Calculated properties

clean Si(111)-2×2 with adatoms, reaction BH3(g) → BH2* + H* (dissociative adsorption; BH2 goes to the Si rest atom and H to the Si adatom) at an adatom and the nearest rest atom (bare Si and bare Si), 1.54 nm² cell / r2SCAN+rVV10 / B–Si distance for the bond formed in the reaction, in the product 1.98 Å / H–Si distance for the bond formed in the reaction, in the product 1.50 Å